Computed values

crystal & functional & remark & ΔH‡ (298 K), one step [kJ/mol] \\
\hline
gas-phase reaction Mo(NtBu)2(OiPr)2 → Mo(NtBu)2H(OiPr) + Me2CO & ωB97M(2)//PBE0-D3(BJ) & not checked against measurements; the saddle lies below the separated products & 139.0 \\